DFT (PBEsol) predicts that the (001) surface of FeCo3 in C2/c (6.1 Å film) has an E_vac − E_F of 5.2 eV.
rev-vdW-DF2 gives a sheet of CuGaO2 in R3m (1 layer) (remark: doubtful) an E_vac − E_F of 4.9 eV.
DFT (PBEsol) predicts that a 2D slab of ZrTi3Te4P2 (remark: doubtful: the result may have an error that comes from the set-up or the analysis) has an E_vac − E_F of 5.0 eV.
DFT (PBE) predicts that the (001) facet of MnP-type RhGe (9.7 Å thick film) has an E_vac − E_F of 4.5 eV.
DFT-LDA predicts that a sheet of Ti2STe3 has an E_vac − E_F of 5.0 eV.
rev-vdW-DF2 gives a 2D slab of TiPtSe3Te in Cm, No. 8 (layer count 2) (remark: doubtful) an E_vac − E_F of 4.6 eV.
DFT (PBE) predicts that a sheet of 1T-PtSe2 in P-3m1 (3 layers) (remark: doubtful) has an E_vac − E_F of 4.7 eV.
DFT (PBE) predicts that the (010) facet of MnP-type PtGe (3.7 Å thick film) has an E_vac − E_F of 4.9 eV.